Calculated properties

Mn16HgAl12 [I-43m] / DFT (PBE) / magnetic moment: 1.61 μB/atom
R8 Si [R-3], -0.5% uniaxial strain along [0001] / DFT (r2SCAN) (remark: doubtful: so small a gap may close between the k-points) / calculated band gap: 0.02 eV [measured: unstrained Si (Fd-3m): band gap 1.1 eV (bulk)]
WPN3 [Amm2], (010) in-plane biaxial strain of +2% / DFT (PBEsol) / longest distance from W to its first shell of neighbours: 2.044 Å / strain normal to the (010) plane: -1.495 %
ordered Ta0.5Nb0.5O2 [Cmmm], at p = 10 GPa / DFT (r2SCAN) / volume: 11.4 Å³/atom